First-principles data

An O atom (bonded to 2 Ga and 1 Zn at 1.85 to 2.01 Å) in amorphous 2:3:1 indium-gallium-zinc oxide (non-defective cell, melt-quench realization 5) was studied in r2SCAN with semicore states (remark: such values missed their lab check; a learned potential made the glass), where its quadrupole coupling C_Q of ¹⁷O equals 6.08 MHz.